Simulation summary

crystal & symmetry & theory & result \\
\hline
Rb3Cu2CdCl9 & P-3m1 & hybrid DFT (HSE06) & theoretical band gap 0.8 eV \\
LaY2Ir9 & R-3m & DFT (r2SCAN) & unscreened plasma energy of free electrons 3.10 eV; least unscreened plasma energy over polarisations 2.99 eV; lowest plasmon 14.23 eV; plasmonic quality −ε1/ε2 at 633 nm 0.31; sunlight absorbed by an opaque piece 34 %; daylight through a 10 nm film 15 % \\